crystal; case; method; calculated smallest direct gap [eV]; measured
t-zirconium(IV) oxide; (100) facet, t_film = 14.3 Å; DFT (PBEsol); 3.451; ZrO2 (tetragonal, P42/nmc): smallest direct gap 5.87 eV (film, nanostructure, 5 nm layers in Al2O3 nanolaminate, Al2O3 absorption subtracted, optical transmission and reflection)